Calculated properties

| formula | symmetry | case | functional | remark | substitution energy [eV] |
|---|---|---|---|---|---|
| MnTe | Cmcm | S substituting for Te, 1 in 16 | DFT-PBEsol | - | -0.8 |
| YSc2InN4 | I4/mmm | Sn substituting for Sc, 1 in 8 | r²SCAN+rVV10 | doubtful: it includes the strain energy of another functional's geometry | 5.5 |
| cubic copper | #225 | substitutional Hf atom, site fraction 1/27 | SevenNet-l3i5 (machine-learned potential) | - | 0.3 |
| C15 Laves phase Pd2Ba | #227 | Cu dopant on a Pd site, site fraction 1/16 | DFT-r2SCAN | - | 1.1 |